Relaxed structures from a DFT study of Gd on Y's site in YAl3N4 (Cm)

They can include metastable forms and reference structures, such as a clean host or a free molecule. Learned potentials proposed many of the starting structures, and made any amorphous part.

A periodic cell (Al27GdN36Y8, charge +1, net moment 1 μB), relaxed in DD-RSH-CAM with forces of up to 0.15 eV/Å left:
72
Lattice="0 -9.8123 0 9.1326 0 5.0285 -8.6343 -4.9061 5.0669" pbc="T T T"
Y -0.017 -6.54 0.015
Y -0.017 -3.27 0.014
N 0.135 -8.202 1.335
N 0.144 -4.905 1.346
N 0.137 -1.611 1.336
Al 1.847 -8.166 2.09
Al 1.849 -4.904 2.087
Al 1.848 -1.642 2.091
Al -1.343 -8.194 2.45
Al -1.342 -1.619 2.449
Al -1.332 -4.906 2.457
N 4.718 -8.186 3.423
N -1.206 -6.55 3.428
N 4.688 -4.906 3.442
N -1.207 -3.262 3.428
N 4.719 -1.627 3.425
N -1.214 -9.813 3.452
N -4.654 -9.809 3.971
N 1.303 -8.177 3.957
N -4.614 -6.542 3.982
N 1.295 -4.903 3.961
N -4.614 -3.264 3.984
N 1.303 -1.629 3.957
Al 0.404 -6.543 4.444
Al 0.403 -3.264 4.443
Al -5.529 -11.445 4.488
Al 0.399 -9.81 4.47
Al -5.53 -8.174 4.488
Al 6.331 -8.18 4.454
Al -5.411 -4.903 4.519
Al 6.304 -4.904 4.457
Al 6.333 -1.627 4.454
Y -2.722 -9.812 5.048
Y 3.235 -8.18 5.03
Gd -8.505 -4.908 5.012
Y 3.235 -1.633 5.031
Y -2.676 -13.065 5.054
Y -2.677 -6.558 5.053
Y 3.207 -4.906 5.061
N -2.577 -11.437 6.398
N 3.333 -9.813 6.379
N -2.577 -8.187 6.397
N 3.345 -6.551 6.397
N -2.569 -4.906 6.379
N 3.345 -3.262 6.399
N -5.828 -11.449 6.529
N 0.097 -9.81 6.524
N -5.828 -8.172 6.53
N 6.008 -8.177 6.505
N 0.089 -6.55 6.517
N -5.834 -4.904 6.498
N 6.009 -4.904 6.512
N 0.088 -3.258 6.516
N 6.008 -1.631 6.504
Al 5.039 -9.81 7.131
Al 5.065 -6.544 7.137
Al -0.88 -4.904 7.133
Al 5.066 -3.264 7.138
Al -0.885 -11.428 7.151
Al -0.885 -8.192 7.151
Al 1.837 -12.986 7.429
Al 1.839 -6.638 7.428
Al -4.046 -11.446 7.512
Al 1.864 -9.812 7.5
Al -4.045 -8.178 7.513
Al -4.029 -4.907 7.504
N 2.135 -4.906 8.319
N 1.979 -11.449 8.501
N 1.98 -8.175 8.5
N -1.434 -11.439 9.019
N -1.434 -8.18 9.019
N -1.385 -4.902 9.016
